Calculated properties

We ran HSE06 on r2SCAN geometries on an O atom (bonded to 2 Ga and 2 Zn; 2.21 Å from the defect) at an O vacancy with two H 3.4 and 5.8 Å away (charge +2; as one H on metal and a hydroxyl; the missing O was bonded to 2 Ga and 1 Zn; the metals nearest to the vacant site are Ga at 1.7 Å, Ga at 2.0 Å, Zn at 2.2 Å, Ga at 3.3 Å and Zn at 3.4 Å) in amorphous gallium zinc oxide with an atomic Ga:Zn ratio of 2:1 (remark: such values missed their lab check; a learned potential made the glass; includes a lasting rearrangement of the glass) and found that its nuclear quadrupole coupling constant C_Q of ¹⁷O is 2.71 MHz.
We ran r2SCAN on an O atom (bonded to 1 In and 3 Zn; 2.30 Å from the defect) at interstitial H (charge -1; as H on metal; nearest metals In at 1.8 Å, Zn at 1.9 Å, Zn at 2.1 Å, In at 2.9 Å and In at 2.9 Å) in amorphous indium zinc oxide with an atomic In:Zn ratio of 1:2 (remark: such values missed their lab check; a learned potential made the glass; usually not the lowest form at this charge) and found that its nuclear quadrupole coupling constant C_Q of ¹⁷O is -2.97 MHz and its asymmetry parameter of the nuclear quadrupole interaction is 0.73.
When an O atom (bonded to 4 Zn; 3.21 Å from the defect) at an O vacancy (charge 0; the missing O was bonded to 4 Zn; nearest metals Zn at 1.3 Å, Zn at 1.7 Å, Zn at 1.8 Å, Zn at 2.9 Å and Zn at 3.5 Å) in amorphous gallium zinc oxide with an atomic Ga:Zn ratio of 1:5 is calculated with LAK on r2SCAN geometries (remark: such values missed their lab check; a learned potential made the glass), the nuclear quadrupole coupling constant C_Q of ¹⁷O is 0.83 MHz.
When an O atom (bonded to 1 In, 2 Ga and 1 Zn at 1.88 to 2.29 Å) in amorphous oxide with a metal composition of In:Ga:Zn = 1:4:1 (non-defective cell, melt-quench realization 5) is calculated with r2SCAN (remark: such values missed their lab check; a learned potential made the glass), the nuclear quadrupole coupling constant C_Q of ¹⁷O is -4.14 MHz and the asymmetry parameter of the nuclear quadrupole interaction is 0.25.
When an O atom (bonded to 1 In, 1 Ga and 1 Zn; 3.10 Å from the defect) at an O vacancy holding one H (charge +1; as H on metal; the missing O was bonded to 2 In, 1 Ga and 1 Zn; nearest metals Zn at 2.0 Å, In at 2.2 Å, In at 2.3 Å, Ga at 2.5 Å and In at 3.3 Å) in amorphous oxide with a metal composition of In:Ga:Zn = 1:2:1 is calculated with r2SCAN (remark: such values missed their lab check; a learned potential made the glass), the nuclear quadrupole coupling constant C_Q of ¹⁷O is 2.63 MHz and the asymmetry parameter of the nuclear quadrupole interaction is 0.18.
We ran r2SCAN on an O atom (bonded to 3 Zn; to 1 In and 3 Zn without the defect; 2.14 Å from the defect) at interstitial H (charge -1; as a hydroxyl; nearest metals In at 2.6 Å, Zn at 2.7 Å, In at 2.7 Å, Zn at 2.9 Å and Zn at 2.9 Å) in amorphous indium zinc oxide with an atomic In:Zn ratio of 1:3 (remark: such values missed their lab check; a learned potential made the glass; it may ionize in a larger cell; metals trap two of the electrons, and in HSE06 such forms are almost never as stable as charge +1; includes a lasting rearrangement of the glass; the sign means little, as η is near 1) and found that its nuclear quadrupole coupling constant C_Q of ¹⁷O is -3.09 MHz and its asymmetry parameter of the nuclear quadrupole interaction is 0.91.
When an O atom (bonded to 2 In and 1 Ga; 3.69 Å from the defect) at two interstitial H from a split H2 (charge 0; as one H on metal and a hydroxyl; the metals nearest to either H are Zn at 1.7 Å, Zn at 1.8 Å, Ga at 2.3 Å, Zn at 2.5 Å and In at 2.7 Å) in amorphous oxide with a metal composition of In:Ga:Zn = 1:3:6 is calculated with LAK on r2SCAN geometries (remark: such values missed their lab check; a learned potential made the glass), the nuclear quadrupole coupling constant C_Q of ¹⁷O is 2.31 MHz.
When an O atom (bonded to 1 In and 3 Zn; 2.99 Å from the defect) at interstitial H (charge +1; as a hydroxyl; nearest metals Zn at 2.3 Å, Zn at 2.3 Å, Zn at 2.6 Å, Zn at 2.6 Å and Zn at 2.7 Å) in amorphous In-Zn oxide (In:Zn = 1:5) is calculated with LAK on r2SCAN geometries (remark: such values missed their lab check; a learned potential made the glass), the nuclear quadrupole coupling constant C_Q of ¹⁷O is -1.48 MHz.
We ran r2SCAN on an O atom (neighbours Ga at 1.84 Å (which has 4 O), Ga at 2.01 Å (4 O), Zn at 2.05 Å (5 O), Ga at 2.23 Å (5 O); 2.58 Å from the defect) at an O vacancy (charge +2; the missing O was bonded to 3 Ga; nearest metals Ga at 2.1 Å, Ga at 2.6 Å, Ga at 2.7 Å, Ga at 2.9 Å and Ga at 3.8 Å) in amorphous Ga-Zn oxide (Ga:Zn = 5:1) (remark: such values missed their lab check; a learned potential made the glass; includes a lasting rearrangement of the glass) and found that its nuclear quadrupole coupling constant C_Q of ¹⁷O is 2.42 MHz and its asymmetry parameter of the nuclear quadrupole interaction is 0.77.
We ran HSE06 on r2SCAN geometries on an O atom (bonded to 2 Ga and 1 Zn; 3.76 Å from the defect) at interstitial H (charge +1; as a hydroxyl; nearest metals Ga at 2.6 Å, In at 2.7 Å, In at 2.7 Å, Ga at 3.0 Å and Zn at 3.4 Å) in a-InGaZnO4 (remark: such values missed their lab check; a learned potential made the glass; includes a lasting rearrangement of the glass) and found that its nuclear quadrupole coupling constant C_Q of ¹⁷O is 4.59 MHz.
We ran r2SCAN on an O atom (bonded to 2 In and 2 Zn; 3.98 Å from the defect) at interstitial H (charge -1; as H on metal; nearest metals In at 1.9 Å, In at 1.9 Å, Ga at 3.2 Å, Ga at 3.3 Å and Ga at 3.3 Å) in amorphous oxide with a metal composition of In:Ga:Zn = 3:1:1 (remark: such values missed their lab check; a learned potential made the glass; usually not the lowest form at this charge) and found that its nuclear quadrupole coupling constant C_Q of ¹⁷O is 2.74 MHz and its asymmetry parameter of the nuclear quadrupole interaction is 0.87.
We ran LAK on r2SCAN geometries on an O atom (bonded to 3 Ga; 2.80 Å from the defect) at an O vacancy holding one H (charge -1; as H on metal; the missing O was bonded to 3 Ga; nearest metals Ga at 1.4 Å, Ga at 1.5 Å, Ga at 2.6 Å, Ga at 2.8 Å and Ga at 3.4 Å) in amorphous Ga2O3 (remark: such values missed their lab check; a learned potential made the glass; the structure isn't a minimum in HSE06; metals trap two of the electrons) and found that its nuclear quadrupole coupling constant C_Q of ¹⁷O is 6.38 MHz.
When an O atom (bonded to 4 In; 3.00 Å from the defect) at interstitial H (charge -1; as a hydroxyl; nearest metals In at 2.5 Å, In at 2.6 Å, In at 2.8 Å, In at 2.9 Å and In at 3.3 Å) in a-In2O3 is calculated with HSE06 on r2SCAN geometries (remark: such values missed their lab check; a learned potential made the glass; it may ionize in a larger cell; metals trap two of the electrons, and in HSE06 such forms are almost never as stable as charge +1), the nuclear quadrupole coupling constant C_Q of ¹⁷O is -2.41 MHz.
When an O atom (bonded to 1 In and 2 Ga at 1.84 to 2.10 Å) in amorphous In-Ga-Zn oxide (In:Ga:Zn = 1:3:2) (defect-free, quenched sample 8) is calculated with r2SCAN (remark: such values missed their lab check; a learned potential made the glass), the nuclear quadrupole coupling constant C_Q of ¹⁷O is 5.49 MHz and the asymmetry parameter of the nuclear quadrupole interaction is 0.41.
When an O atom (bonded to 2 In and 1 Ga; 2.59 Å from the defect) at an O vacancy holding one H (charge +1; as H on metal; the missing O was bonded to 3 In and 1 Ga; nearest metals In at 2.0 Å, In at 2.4 Å, Ga at 2.5 Å, In at 2.6 Å and In at 2.8 Å) in amorphous indium gallium oxide with an atomic In:Ga ratio of 3:1 is calculated with LAK on r2SCAN geometries (remark: such values missed their lab check; a learned potential made the glass; includes a lasting rearrangement of the glass), the nuclear quadrupole coupling constant C_Q of ¹⁷O is 4.83 MHz.
When an O atom (bonded to 4 In; 3.20 Å from the defect) at interstitial H (charge -1; as a hydroxyl; nearest metals In at 2.5 Å, In at 2.7 Å, In at 2.7 Å, In at 2.7 Å and In at 2.8 Å) in amorphous In-Ga oxide (In:Ga = 2:1) is calculated with HSE06 on r2SCAN geometries (remark: such values missed their lab check; a learned potential made the glass; metals trap two of the electrons, and in HSE06 such forms are almost never as stable as charge +1; includes a lasting rearrangement of the glass), the nuclear quadrupole coupling constant C_Q of ¹⁷O is -3.82 MHz.
When an O atom (neighbours Ga at 1.85 Å (which has 4 O), Zn at 1.90 Å (4 O), Ga at 1.93 Å (3 O); 3.07 Å from the defect) at an O vacancy (charge 0; the missing O was bonded to 1 Ga and 2 Zn; nearest metals Zn at 1.6 Å, Ga at 1.6 Å, Zn at 2.1 Å, Zn at 3.3 Å and Ga at 3.3 Å) in amorphous oxide with a metal composition of In:Ga:Zn = 1:1:2 is calculated with r2SCAN (remark: such values missed their lab check; a learned potential made the glass; includes a lasting rearrangement of the glass), the nuclear quadrupole coupling constant C_Q of ¹⁷O is 5.05 MHz and the asymmetry parameter of the nuclear quadrupole interaction is 0.27.
We ran HSE06 on r2SCAN geometries on an O atom (neighbours Ga at 1.86 Å (which has 4 O), Ga at 1.95 Å (6 O), In at 2.09 Å (6 O); 2.39 Å from the defect) at interstitial H (charge -1; as H on metal; nearest metals Ga at 1.5 Å, In at 2.0 Å, In at 2.8 Å, Ga at 3.1 Å and In at 3.5 Å) in amorphous indium gallium oxide with an atomic In:Ga ratio of 1:1 (remark: such values missed their lab check; a learned potential made the glass; usually not the lowest form at this charge) and found that its nuclear quadrupole coupling constant C_Q of ¹⁷O is 5.67 MHz and its asymmetry parameter of the nuclear quadrupole interaction is 0.22.
We ran LAK on r2SCAN geometries on an O atom (bonded to 3 In and 1 Zn; 2.51 Å from the defect) at an O vacancy (charge +2; the missing O was bonded to 3 In; nearest metals In at 2.1 Å, In at 2.3 Å, In at 2.4 Å, In at 3.0 Å and In at 3.2 Å) in amorphous oxide with a metal composition of In:Ga:Zn = 5:1:6 (remark: such values missed their lab check; a learned potential made the glass) and found that its nuclear quadrupole coupling constant C_Q of ¹⁷O is 1.93 MHz.
When an O atom (bonded to 1 In, 1 Ga and 2 Zn; 2.78 Å from the defect) at an O vacancy holding two H (charge +2; as one H on metal and a hydroxyl; the missing O was bonded to 2 In, 1 Ga and 1 Zn; nearest metals In at 2.2 Å, Zn at 2.2 Å, In at 2.3 Å, Ga at 2.3 Å and In at 3.4 Å) in amorphous In-Ga-Zn oxide (In:Ga:Zn = 5:1:3) is calculated with r2SCAN (remark: such values missed their lab check; a learned potential made the glass), the nuclear quadrupole coupling constant C_Q of ¹⁷O is -2.13 MHz and the asymmetry parameter of the nuclear quadrupole interaction is 0.59.
We ran r2SCAN on an O atom (bonded to 1 In and 2 Ga; 2.86 Å from the defect) at an O vacancy (charge 0; the missing O was bonded to 4 Ga; nearest metals Ga at 1.5 Å, Ga at 2.0 Å, Ga at 2.3 Å, Ga at 2.4 Å and Ga at 3.3 Å) in amorphous In-Ga oxide (In:Ga = 1:5) (remark: such values missed their lab check; a learned potential made the glass) and found that its nuclear quadrupole coupling constant C_Q of ¹⁷O is 6.07 MHz and its asymmetry parameter of the nuclear quadrupole interaction is 0.31.
We ran HSE06 on r2SCAN geometries on an O atom (bonded to 1 In and 2 Ga; 3.17 Å from the defect) at interstitial H (charge -1; as H on metal; nearest metals Zn at 1.8 Å, In at 1.8 Å, In at 2.7 Å, Zn at 3.3 Å and Zn at 3.3 Å) in amorphous oxide with a metal composition of In:Ga:Zn = 3:2:1 (remark: such values missed their lab check; a learned potential made the glass; usually not the lowest form at this charge) and found that its nuclear quadrupole coupling constant C_Q of ¹⁷O is 5.76 MHz.
When an O atom (bonded to 3 In at 2.06 to 2.12 Å) (the lower in coupling of 2 such) in amorphous In-Ga-Zn oxide (In:Ga:Zn = 10:1:1) (defect-free, quenched sample 6) is calculated with HSE06 on r2SCAN geometries (remark: such values missed their lab check; a learned potential made the glass), the nuclear quadrupole coupling constant C_Q of ¹⁷O is 4.73 MHz.
We ran r2SCAN on an O atom (bonded to 2 In and 1 Ga; 2.86 Å from the defect) at an O vacancy holding two H (charge 0; as two H on metals; the missing O was bonded to 3 In and 1 Zn; nearest metals In at 2.0 Å, In at 2.1 Å, Zn at 2.5 Å, In at 2.6 Å and Zn at 3.2 Å) in amorphous In-Ga-Zn oxide (In:Ga:Zn = 2:1:3) (remark: such values missed their lab check; a learned potential made the glass) and found that its nuclear quadrupole coupling constant C_Q of ¹⁷O is 4.39 MHz and its asymmetry parameter of the nuclear quadrupole interaction is 0.66.
We ran LAK on r2SCAN geometries on an O atom (bonded to 3 In; 3.33 Å from the defect) at interstitial H (charge -1; as H on metal; nearest metals In at 1.8 Å, In at 1.9 Å, Zn at 2.2 Å, Zn at 3.5 Å and In at 3.5 Å) in amorphous indium zinc oxide with an atomic In:Zn ratio of 5:1 (remark: such values missed their lab check; a learned potential made the glass; usually not the lowest form at this charge) and found that its nuclear quadrupole coupling constant C_Q of ¹⁷O is 5.08 MHz.
When an O atom (bonded to 3 In and 1 Zn at 2.09 to 2.49 Å) in amorphous In-Ga-Zn oxide (In:Ga:Zn = 2:1:2) (defect-free, quenched sample 6) is calculated with HSE06 on r2SCAN geometries (remark: such values missed their lab check; a learned potential made the glass), the nuclear quadrupole coupling constant C_Q of ¹⁷O is 4.99 MHz.
When an O atom (bonded to 2 In and 1 Zn; 3.10 Å from the defect) at interstitial H (charge -1; as a hydroxyl; nearest metals Zn at 2.4 Å, In at 2.8 Å, In at 2.9 Å, In at 3.0 Å and In at 3.1 Å) in amorphous indium zinc oxide with an atomic In:Zn ratio of 2:1 is calculated with LAK on r2SCAN geometries (remark: such values missed their lab check; a learned potential made the glass; metals trap two of the electrons, and in HSE06 such forms are almost never as stable as charge +1), the nuclear quadrupole coupling constant C_Q of ¹⁷O is 3.14 MHz.
We ran HSE06 on r2SCAN geometries on an O atom (bonded to 1 In and 2 Zn; 3.32 Å from the defect) at an O vacancy (charge 0; the missing O was bonded to 1 In and 3 Zn; nearest metals In at 1.5 Å, Zn at 1.9 Å, Zn at 2.2 Å, Zn at 2.9 Å and Zn at 3.3 Å) in amorphous indium zinc oxide with an atomic In:Zn ratio of 1:1 (remark: such values missed their lab check; a learned potential made the glass) and found that its nuclear quadrupole coupling constant C_Q of ¹⁷O is 4.01 MHz.
When an O atom (bonded to 1 Ga and 2 Zn; to 1 Ga and 3 Zn without the defect; 3.45 Å from the defect) at interstitial H (charge -1; as a hydroxyl; nearest metals Zn at 2.2 Å, Zn at 2.4 Å, Zn at 2.4 Å, Zn at 2.5 Å and Zn at 2.6 Å) in amorphous gallium zinc oxide with an atomic Ga:Zn ratio of 1:2 is calculated with HSE06 on r2SCAN geometries (remark: such values missed their lab check; a learned potential made the glass; metals trap two of the electrons, and in HSE06 such forms are almost never as stable as charge +1; includes a lasting rearrangement of the glass; the sign means little, as η is near 1), the nuclear quadrupole coupling constant C_Q of ¹⁷O is 4.15 MHz.
We ran r2SCAN on an O atom (bonded to 2 Ga and 1 Zn; 2.51 Å from the defect) at an O vacancy holding two H (charge 0; as two H on metals; the missing O was bonded to 1 In, 2 Ga and 1 Zn; nearest metals Ga at 2.0 Å, Ga at 2.2 Å, In at 2.3 Å, Zn at 2.8 Å and Ga at 3.4 Å) in amorphous In-Ga-Zn oxide (In:Ga:Zn = 2:3:1) (remark: such values missed their lab check; a learned potential made the glass) and found that its nuclear quadrupole coupling constant C_Q of ¹⁷O is 4.57 MHz and its asymmetry parameter of the nuclear quadrupole interaction is 0.34.